Q: What does scalar-relativistic CCSD(T) give for an isolated neutral Sr–Te atom pair (lowest state identified, spin-unrestricted SCF) (remark: unlike r2SCAN's)?
A: The N_α − N_β at R = 0.45 Å is 2 and the N_α − N_β at R = 1.4 Å is 0.00.

Q: What does scalar-relativistic r²SCAN give for an isolated pair of neutral Ti and Os atoms (lowest electronic state found, spin-unrestricted)?
A: The N_α − N_β at R = 1.3 Å is 0.00, the N_α − N_β at R = 1.4 Å is 0.00, the N_α − N_β at R = 1.5 Å is 0.00, the N_α − N_β at R = 1.6 Å is 0.00 and the N_α − N_β at R = 1.8 Å is 0.00.

Q: What does scalar-relativistic r²SCAN give for an isolated neutral Xe–Lu atom pair (lowest state identified, spin-unrestricted SCF) (remark: spin-contaminated, so the true ground state's may differ)?
A: The N_α − N_β at R = 0.4 Å is 1, the N_α − N_β at R = 0.45 Å is 1, the N_α − N_β at R = 2.2 Å is 1 and the N_α − N_β at R = 2.4 Å is 1.

Q: What does scalar-relativistic r²SCAN give for an isolated neutral Be–Sb atom pair (lowest state identified, spin-unrestricted SCF)?
A: The N_α − N_β at R = 1.5 Å is 1, the N_α − N_β at R = 1.6 Å is 1, the N_α − N_β at R = 1.8 Å is 1, the N_α − N_β at R = 2 Å is 1 and the N_α − N_β at R = 2.2 Å is 3.

Task: estimate the scalar-relativistic r²SCAN result for an isolated neutral Sr–W atom pair (lowest state identified, spin-unrestricted SCF) (remark: spin-contaminated, so the true ground state's may differ).
Answer: N_α − N_β at R = 1.5 Å 0.00, N_α − N_β at R = 1.6 Å 0.00, N_α − N_β at R = 1.8 Å 0.00 and N_α − N_β at R = 2.4 Å 4

Task: estimate the scalar-relativistic Hartree-Fock result for an isolated neutral Na–Ru atom pair (lowest state identified, spin-unrestricted SCF) (remark: unlike r2SCAN's).
Answer: N_α − N_β at R = 0.5 Å 3, N_α − N_β at R = 0.6 Å 3 and N_α − N_β at R = 1.6 Å 3

Task: estimate the scalar-relativistic MP2 result for an isolated neutral B–P atom pair (lowest state identified, spin-unrestricted SCF) (remark: unlike r2SCAN's).
Answer: N_α − N_β at R = 0.07 Å 0.00

Task: estimate the scalar-relativistic CCSD(T) result for an isolated pair of neutral Mn and Y atoms (lowest electronic state found, spin-unrestricted) (remark: unlike r2SCAN's).
Answer: N_α − N_β at R = 0.35 Å 0.00, N_α − N_β at R = 0.45 Å 2, N_α − N_β at R = 0.5 Å 0.00, N_α − N_β at R = 1.5 Å 0.00 and N_α − N_β at R = 2.2 Å 4

Q: What does scalar-relativistic LDA give for an isolated neutral Be–Ti atom pair (lowest state identified, spin-unrestricted SCF) (remark: unlike r2SCAN's)?
A: The N_α − N_β at R = 0.2 Å is 0.00, the N_α − N_β at R = 0.25 Å is 0.00, the N_α − N_β at R = 1.5 Å is 0.00 and the N_α − N_β at R = 1.6 Å is 0.00.

Q: What does scalar-relativistic r²SCAN give for an isolated neutral I–Cs atom pair (lowest state identified, spin-unrestricted SCF)?
A: The N_α − N_β at R = 1.6 Å is 2, the N_α − N_β at R = 1.8 Å is 2, the N_α − N_β at R = 2 Å is 0.00, the N_α − N_β at R = 2.2 Å is 0.00, the N_α − N_β at R = 2.4 Å is 0.00 and the N_α − N_β at R = 2.6 Å is 0.00.

Q: What does scalar-relativistic r²SCAN give for an isolated neutral Sr–Pt atom pair (lowest state identified, spin-unrestricted SCF)?
A: The N_α − N_β at R = 0.9 Å is 0.00, the N_α − N_β at R = 1 Å is 0.00, the N_α − N_β at R = 1.1 Å is 0.00, the N_α − N_β at R = 1.2 Å is 0.00, the N_α − N_β at R = 1.3 Å is 0.00 and the N_α − N_β at R = 1.4 Å is 0.00.

Task: estimate the scalar-relativistic Hartree-Fock result for an isolated pair of neutral Cs and Ir atoms (lowest electronic state found, spin-unrestricted) (remark: unlike r2SCAN's).
Answer: N_α − N_β at R = 0.6 Å 4, N_α − N_β at R = 1 Å 2 and N_α − N_β at R = 2 Å 2

Task: estimate the scalar-relativistic r²SCAN result for an isolated neutral Al–Ar atom pair (lowest state identified, spin-unrestricted SCF).
Answer: N_α − N_β at R = 0.4 Å 1, N_α − N_β at R = 0.45 Å 3, N_α − N_β at R = 0.5 Å 3, N_α − N_β at R = 0.6 Å 1, N_α − N_β at R = 0.7 Å 1 and N_α − N_β at R = 0.8 Å 1

Task: estimate the scalar-relativistic ωB97M-V result for an isolated neutral K–Ca atom pair (lowest state identified, spin-unrestricted SCF) (remark: unlike r2SCAN's).
Answer: N_α − N_β at R = 0.25 Å 1

Task: estimate the scalar-relativistic r²SCAN result for a free pair of neutral silicon atoms (lowest state identified, spin-unrestricted SCF) (remark: spin-contaminated, so the true ground state's may differ).
Answer: N_α − N_β at R = 0.125 Å 0.00, N_α − N_β at R = 0.3 Å 2, N_α − N_β at R = 0.35 Å 2 and N_α − N_β at R = 0.5 Å 0.00

Task: estimate the scalar-relativistic r²SCAN result for an isolated pair of neutral He and Se atoms (lowest electronic state found, spin-unrestricted).
Answer: N_α − N_β at R = 2.2 Å 2, N_α − N_β at R = 2.4 Å 2, N_α − N_β at R = 2.6 Å 2 and N_α − N_β at R = 2.8 Å 2

Task: estimate the scalar-relativistic r²SCAN result for an isolated neutral Cr–Te atom pair (lowest state identified, spin-unrestricted SCF).
Answer: N_α − N_β at R = 1.5 Å 6, N_α − N_β at R = 1.6 Å 4 and N_α − N_β at R = 1.8 Å 4

Task: estimate the scalar-relativistic r²SCAN result for an isolated pair of neutral Cu and Sb atoms (lowest electronic state found, spin-unrestricted) (remark: spin-contaminated, so the true ground state's may differ).
Answer: N_α − N_β at R = 0.35 Å 0.00

Q: What does scalar-relativistic ωB97M-V give for an isolated neutral H–Lu atom pair (lowest state identified, spin-unrestricted SCF) (remark: unlike r2SCAN's)?
A: The N_α − N_β at R = 0.5 Å is 0.00.

Task: estimate the scalar-relativistic r²SCAN result for an isolated pair of neutral Sr and Hg atoms (lowest electronic state found, spin-unrestricted).
Answer: N_α − N_β at R = 2.4 Å 2, N_α − N_β at R = 2.6 Å 0.00, N_α − N_β at R = 2.8 Å 0.00, N_α − N_β at R = 3 Å 0.00, N_α − N_β at R = 3.25 Å 0.00 and N_α − N_β at R = 3.5 Å 0.00

Task: estimate the scalar-relativistic r²SCAN result for an isolated neutral Ba–W atom pair (lowest state identified, spin-unrestricted SCF).
Answer: N_α − N_β at R = 2.4 Å 4

Task: estimate the scalar-relativistic ωB97M-V result for an isolated neutral Ge–Bi atom pair (lowest state identified, spin-unrestricted SCF) (remark: unlike r2SCAN's).
Answer: N_α − N_β at R = 0.6 Å 1

Q: What does scalar-relativistic CCSD(T) give for an isolated neutral Li–Cs atom pair (lowest state identified, spin-unrestricted SCF) (remark: unlike r2SCAN's)?
A: The N_α − N_β at R = 0.125 Å is 0.00, the N_α − N_β at R = 0.15 Å is 0.00, the N_α − N_β at R = 0.35 Å is 0.00, the N_α − N_β at R = 0.4 Å is 0.00, the N_α − N_β at R = 0.8 Å is 0.00 and the N_α − N_β at R = 0.9 Å is 0.00.

Task: estimate the scalar-relativistic ωB97M-V result for an isolated pair of neutral Cu and I atoms (lowest electronic state found, spin-unrestricted) (remark: unlike r2SCAN's).
Answer: N_α − N_β at R = 0.3 Å 2, N_α − N_β at R = 0.4 Å 2 and N_α − N_β at R = 0.6 Å 0.00